{"formula": "Mo₂SrO₄", "sg": "P4/mmm", "case": "NM calculation", "xc": "r2SCAN meta-GGA", "atomic volume [Å³/atom]": 12}